Simulation summary

At the r2SCAN+rVV10 level, amorphous ZrO<sub>2</sub>-doped TiO<sub>2</sub> (15 mol% ZrO<sub>2</sub>) (remark: a learned potential made the glass; this method failed its lab check; its conductivities tend to be low) shows a harmonic (Allen-Feldman) thermal conductivity at 100 K of 0.518 W m⁻¹ K⁻¹, a harmonic (Allen-Feldman) thermal conductivity at 150 K of 0.773 W m⁻¹ K⁻¹, a harmonic (Allen-Feldman) thermal conductivity at 200 K of 0.960 W m⁻¹ K⁻¹, a harmonic (Allen-Feldman) thermal conductivity at 250 K of 1.09 W m⁻¹ K⁻¹, a harmonic (Allen-Feldman) thermal conductivity at 400 K of 1.31 W m⁻¹ K⁻¹ and a harmonic (Allen-Feldman) thermal conductivity at 500 K of 1.38 W m⁻¹ K⁻¹.
At the r2SCAN+rVV10 level, amorphous Sb47Te53 (remark: a learned potential made the glass; this method failed its lab check; its conductivities tend to be low) shows a harmonic (Allen-Feldman) thermal conductivity at 600 K of 0.159 W m⁻¹ K⁻¹.
According to r2SCAN+rVV10, amorphous Si0.34C0.3N0.36:H (50 at.% H, mass density 1.943 g cm⁻³) (remark: a learned potential made the glass; this method failed its lab check; its conductivities tend to be low) has a harmonic (Allen-Feldman) thermal conductivity at 600 K of 0.948 W m⁻¹ K⁻¹.
According to r2SCAN+rVV10, amorphous germanium-tellurium-sulfur (21 at.% Ge, 14 at.% Te and 65 at.% S) (remark: a learned potential made the glass; this method failed its lab check; its conductivities tend to be low) has a harmonic (Allen-Feldman) thermal conductivity at 100 K of 0.132 W m⁻¹ K⁻¹, a harmonic (Allen-Feldman) thermal conductivity at 150 K of 0.146 W m⁻¹ K⁻¹, a harmonic (Allen-Feldman) thermal conductivity at 200 K of 0.153 W m⁻¹ K⁻¹, a harmonic (Allen-Feldman) thermal conductivity at 250 K of 0.157 W m⁻¹ K⁻¹, a harmonic (Allen-Feldman) thermal conductivity at 400 K of 0.162 W m⁻¹ K⁻¹ and a harmonic (Allen-Feldman) thermal conductivity at 500 K of 0.163 W m⁻¹ K⁻¹.
According to r2SCAN+rVV10, amorphous indium-arsenic-selenium (18 at.% In, 22 at.% As and 60 at.% Se) (remark: a learned potential made the glass; this method failed its lab check; its conductivities tend to be low) has a harmonic (Allen-Feldman) thermal conductivity at 100 K of 0.151 W m⁻¹ K⁻¹, a harmonic (Allen-Feldman) thermal conductivity at 150 K of 0.162 W m⁻¹ K⁻¹, a harmonic (Allen-Feldman) thermal conductivity at 200 K of 0.166 W m⁻¹ K⁻¹, a harmonic (Allen-Feldman) thermal conductivity at 250 K of 0.168 W m⁻¹ K⁻¹, a harmonic (Allen-Feldman) thermal conductivity at 400 K of 0.171 W m⁻¹ K⁻¹ and a harmonic (Allen-Feldman) thermal conductivity at 500 K of 0.171 W m⁻¹ K⁻¹.
At the r2SCAN+rVV10 level, amorphous Si76Ca24 oxynitride with 52% N (remark: a learned potential made the glass; this method failed its lab check; its conductivities tend to be low) shows a harmonic (Allen-Feldman) thermal conductivity at 100 K of 0.448 W m⁻¹ K⁻¹, a harmonic (Allen-Feldman) thermal conductivity at 150 K of 0.664 W m⁻¹ K⁻¹, a harmonic (Allen-Feldman) thermal conductivity at 200 K of 0.820 W m⁻¹ K⁻¹, a harmonic (Allen-Feldman) thermal conductivity at 250 K of 0.934 W m⁻¹ K⁻¹, a harmonic (Allen-Feldman) thermal conductivity at 400 K of 1.13 W m⁻¹ K⁻¹ and a harmonic (Allen-Feldman) thermal conductivity at 500 K of 1.20 W m⁻¹ K⁻¹.
At the r2SCAN+rVV10 level, amorphous arsenic-selenium-sulfur (9 at.% As, 6 at.% Se and 85 at.% S) (remark: a learned potential made the glass; this method failed its lab check; its conductivities tend to be low) shows a harmonic (Allen-Feldman) thermal conductivity at 600 K of 0.158 W m⁻¹ K⁻¹.
At the r2SCAN+rVV10 level, amorphous Si52C23H18B7 at 1.902 g/cm³ (remark: a learned potential made the glass; this method failed its lab check; its conductivities tend to be low) shows a harmonic (Allen-Feldman) thermal conductivity at 100 K of 0.287 W m⁻¹ K⁻¹, a harmonic (Allen-Feldman) thermal conductivity at 150 K of 0.394 W m⁻¹ K⁻¹, a harmonic (Allen-Feldman) thermal conductivity at 200 K of 0.462 W m⁻¹ K⁻¹, a harmonic (Allen-Feldman) thermal conductivity at 250 K of 0.505 W m⁻¹ K⁻¹, a harmonic (Allen-Feldman) thermal conductivity at 400 K of 0.567 W m⁻¹ K⁻¹ and a harmonic (Allen-Feldman) thermal conductivity at 500 K of 0.585 W m⁻¹ K⁻¹.
At the r2SCAN+rVV10 level, amorphous germanium-arsenic-tellurium-selenium (28 at.% Ge, 41 at.% As, 24 at.% Te and 7 at.% Se) (remark: a learned potential made the glass; this method failed its lab check; its conductivities tend to be low) shows a harmonic (Allen-Feldman) thermal conductivity at 100 K of 0.150 W m⁻¹ K⁻¹, a harmonic (Allen-Feldman) thermal conductivity at 150 K of 0.159 W m⁻¹ K⁻¹, a harmonic (Allen-Feldman) thermal conductivity at 200 K of 0.163 W m⁻¹ K⁻¹, a harmonic (Allen-Feldman) thermal conductivity at 250 K of 0.165 W m⁻¹ K⁻¹, a harmonic (Allen-Feldman) thermal conductivity at 400 K of 0.167 W m⁻¹ K⁻¹ and a harmonic (Allen-Feldman) thermal conductivity at 500 K of 0.167 W m⁻¹ K⁻¹.
At the r2SCAN+rVV10 level, amorphous Ti72Nb28 oxide (remark: a learned potential made the glass; this method failed its lab check; its conductivities tend to be low) shows a harmonic (Allen-Feldman) thermal conductivity at 100 K of 0.477 W m⁻¹ K⁻¹, a harmonic (Allen-Feldman) thermal conductivity at 150 K of 0.686 W m⁻¹ K⁻¹, a harmonic (Allen-Feldman) thermal conductivity at 200 K of 0.838 W m⁻¹ K⁻¹, a harmonic (Allen-Feldman) thermal conductivity at 250 K of 0.948 W m⁻¹ K⁻¹, a harmonic (Allen-Feldman) thermal conductivity at 400 K of 1.13 W m⁻¹ K⁻¹ and a harmonic (Allen-Feldman) thermal conductivity at 500 K of 1.19 W m⁻¹ K⁻¹.
At the r2SCAN+rVV10 level, amorphous Zr76La16Hf8 oxide (remark: a learned potential made the glass; this method failed its lab check; its conductivities tend to be low) shows a harmonic (Allen-Feldman) thermal conductivity at 600 K of 1.08 W m⁻¹ K⁻¹.
According to r2SCAN+rVV10, amorphous In62Al38 oxide (remark: a learned potential made the glass; this method failed its lab check; its conductivities tend to be low) has a harmonic (Allen-Feldman) thermal conductivity at 600 K of 0.912 W m⁻¹ K⁻¹.
According to r2SCAN+rVV10, amorphous antimony-tellurium-sulfur (5 at.% Sb, 22 at.% Te and 73 at.% S) (remark: a learned potential made the glass; this method failed its lab check; its conductivities tend to be low) has a harmonic (Allen-Feldman) thermal conductivity at 100 K of 0.133 W m⁻¹ K⁻¹, a harmonic (Allen-Feldman) thermal conductivity at 150 K of 0.140 W m⁻¹ K⁻¹, a harmonic (Allen-Feldman) thermal conductivity at 200 K of 0.144 W m⁻¹ K⁻¹, a harmonic (Allen-Feldman) thermal conductivity at 250 K of 0.145 W m⁻¹ K⁻¹, a harmonic (Allen-Feldman) thermal conductivity at 400 K of 0.147 W m⁻¹ K⁻¹ and a harmonic (Allen-Feldman) thermal conductivity at 500 K of 0.148 W m⁻¹ K⁻¹.
According to r2SCAN+rVV10, amorphous arsenic-tellurium-selenium (8 at.% As, 84 at.% Te and 8 at.% Se) (remark: a learned potential made the glass; this method failed its lab check; its conductivities tend to be low) has a harmonic (Allen-Feldman) thermal conductivity at 600 K of 0.146 W m⁻¹ K⁻¹.
According to r2SCAN+rVV10, amorphous Hf71Al29 oxide (remark: a learned potential made the glass; this method failed its lab check; its conductivities tend to be low) has a harmonic (Allen-Feldman) thermal conductivity at 600 K of 1.03 W m⁻¹ K⁻¹.
At the r2SCAN+rVV10 level, amorphous Zr55Si37La8 oxide (remark: a learned potential made the glass; this method failed its lab check; its conductivities tend to be low) shows a harmonic (Allen-Feldman) thermal conductivity at 600 K of 0.975 W m⁻¹ K⁻¹.